Calculated properties

rev-vdW-DF2 predicts that Rh(acac)(CO)2 adsorbed on Rh(211) precovered with 1.7 acac per nm² (1.78 nm² cell, acac: acetylacetonate) (remark: this method missed its lab check on clean surfaces; an adsorbed state may be short-lived; it binds differently on the clean surface) has an E$_{ads}$ − E$_{ads}$(clean surface), positive if weaker of 0.97 eV.